DFT results

formula & case & functional & remark & pKa at 25 °C \\
\hline
protolytic equilibrium [Mg(C$_{3}$H$_{2}$O$_{4}$)(H$_{2}$O)$_{4}$] ⇌ [Mg(C$_{3}$H$_{2}$O$_{4}$)(OH)(H$_{2}$O)$_{3}$]⁻ + H⁺ in aqueous medium & ligand, in any protonation state: malonate & PBE0-D3(BJ)/SMD//B3LYP-D4 with no outer waters and a literature proton hydration energy & the same calculation in ωB97M-V/SMD missed its lab check; the method's mean absolute error on like measurements is 4.1 log units & 16.7 \\
aqueous protolytic equilibrium [Y(H$_{3}$SiO$_{4}$)(H$_{2}$O)$_{7}$]²⁺ ⇄ [Y(H$_{3}$SiO$_{4}$)(OH)(H$_{2}$O)$_{6}$]⁺ + H⁺ & ligand, in any protonation state: silicate & PBE0-D3(BJ)/SMD//B3LYP-D4 with no outer waters and a literature proton hydration energy & the same calculation in ωB97M-V/SMD missed its lab check; the method's mean absolute error on like measurements is 4.1 log units & 9.2 \\